* N on O's site with added F near the interface of amorphous SiO2 on amorphous InGaZnO4 (model 2), 1.5 Å into the amorphous InGaZnO4 from interface 1: TASK (remark: one site in one model; shallow levels aren't counted; includes a wider rearrangement of the stack; a more oxidized form may be more stable; its depth differs with its charge) thermodynamically stable charge state with EF at the valence band maximum of amorphous InGaZnO4 4 e, stable charge state at the CBM of amorphous InGaZnO4 -2 e